DFT results

When a Nb atom (bonded to 5 Cl, and to Al of the surface) of intact adsorbed NbCl5 on bare RuAl(110) (coverage 1.00 per nm²) is calculated with r²SCAN on r²SCAN+rVV10 geometries (remark: at best metastable, as a reacted form is lower), the Bader charge of Nb (ground state) is 1.77 e, the Bader charge of Nb (with the core hole, counting its charge) is 1.31 e and the adsorbate's gain of Bader electrons with the core hole (which overstates the charge transfer) is 1.25.